First-principles data

Crystal  Space group  Case  Method  Result
zinc-blende GaP  F-43m  interstitial Cu, charge +1  HSE06 hybrid DFT  nearest-neighbor Cu–P distance (4 P atoms) 2.40 Å; spring constant along the Cu–P axis for each of the 4 nearest P atoms 2.5 eV/Å²; nearest-neighbor Cu–Ga distance (6 Ga atoms) 2.79 Å; spring constant along the Cu–Ga axis for each of the 6 nearest Ga atoms 1.1 eV/Å²
zinc blende InP  -  copper in an interstitial position (Cu$_{i}$), defect charge of +1  r2SCAN meta-GGA  nearest-neighbor Cu–P distance (3 P atoms) 2.39 Å; nearest-neighbor Cu–In distance (3 In atoms) 2.77 Å; d(Cu–P) for the 4th nearest P atom 3.30 Å